amorphous InGaZnO₄, O atom (bonded to 3 In and 1 Ga; 2.95 Å from the defect) at interstitial H (charge +1; as a hydroxyl; nearest metals Ga at 2.5 Å, In at 2.6 Å, In at 2.8 Å, Zn at 2.8 Å and Ga at 2.8 Å) by LAK on r2SCAN geometries (remark: such values missed their lab check; a learned potential made the glass; the sign means little, as η is near 1) -> quadrupole coupling C_Q of ¹⁷O -4.02 MHz